Simulation summary

Calculations on a surface Ir atom (bonded to 9 Ir, and to I of the adsorbate; level with the adsorbate-free surface's top heavy atom; one of 3 alike) beside intact adsorbed HfI4 on adsorbate-free Ir(111) (surface coverage 0.98 nm⁻²) with r2SCAN on r2SCAN+rVV10 geometries (remark: partly dissociated, with a bond stretched by over 18%; at best metastable, as a reacted form is lower) yield a Bader charge of Ir (ground state) of -0.05 e, a Bader charge of Ir (with the core hole, counting its charge) of -0.20 e and a range of the initial-state Ir 4f7/2 shifts over the like atoms (highest less lowest) of 0.07 eV.